DFT results

Sn2HfS6 in No. 148, two-dimensional crystal, 1L nanosheet by PBE -> IP 6.8 eV
In4Ga2SeS5, sheet by PBE -> mean nearest-neighbour distance 2.485 Å, separation of the outermost nuclei along the surface normal 5.170 Å, lattice constant a 3.844 Å, unit-cell parameter b 20.00 Å, average distance between Se and its 3 nearest neighbours 2.513 Å, average distance between S and its 3 nearest neighbours 2.511 Å
In2Si2O7 in C2/m by GLLB-SC -> theoretical band gap Eg 5.6 eV
ordered Hf0.5Zr0.5N in No. 2 by r2SCAN -> density of states within about 0.4 eV of the Fermi energy 0.303 states/eV per atom
Cs2BrI in P4/mmm by MACE-MPA-0 (machine-learned potential) (remark: without LO-TO splitting) -> highest-frequency Γ mode without LO–TO splitting 83 cm⁻¹
WTa2CN2 in No. 38, (010) facet, film thickness 4.6 Å by PBE -> mean nearest-neighbour distance 2.006 Å, geometric slab thickness excluding atomic radii 3.494 Å, min. internuclear distance 1.980 Å
scheelite-type WPbO4, (001) facet, film thickness 8.7 Å by HSE06@PBE -> electron affinity (EA) 3.3 eV
CdMgPI in No. 156, As at the P position (As_P), 1 in every 9, with -1% equibiaxial strain parallel to (0001) in the ordered crystal's frame by MACE-MPA-0 (machine-learned potential) -> substitutional energy 0.1 eV
ordered Ga0.5Al0.5P in No. 156, (11-20) facet, film thickness 5.7 Å by HSE06+D3(BJ) -> electron affinity (EA) 4.3 eV
SnGeSi in No. 12, (110) facet, 7.9-Å-thick slab passivated with hydrogen by MACE-MPA-0+D3(BJ) (machine-learned potential) -> surface formation energy with respect to the bulk and H2 molecules 0.469 J/m^2
MoW2S6, two-dimensional crystal by TPSS -> IP 5.8 eV
ordered ZnS0.4Se0.4Te0.2 in No. 160 by PBE -> V/N 23 Å³/atom